First-principles data

ordered Hf₀.₅Zr₀.₅O₂ (space group Pc), Sr_{Hf}–Y_{Zr} complex, polar orthorhombic phase, Hf and Zr in alternate (001) planes, charge -1, atom: Y with 8 O at 2.11 to 3.06 Å, part of the defect
functional: PBEsol ΔSCF on r²SCAN geometries
remark: such values missed their lab check, which had only other elements
ΔEB(Y 3d) relative to Y_Hf (q = -1): 0.11 eV